| Crystal | Symmetry | Case | Method | Remark | Distance from the S atom to its nearest neighbour, O (charge +4) [Å] | Displacement of the S atom from the lattice site (charge +4) [Å] | Distance from the S atom to its nearest neighbour, O (charge +2) [Å] | Displacement of the S atom from the lattice site (charge +2) [Å] | Distance from the S atom to its nearest neighbour, Hf (charge 0) [Å] | Displacement of the S atom from the lattice site (charge 0) [Å] |
|---|---|---|---|---|---|---|---|---|---|---|
| HfO2 | P42/nmc | S on O's site | r²SCAN | this charge state isn't settled | 1.60 | 1.19 | 1.68 | 0.13 | 2.40 | 0.28 |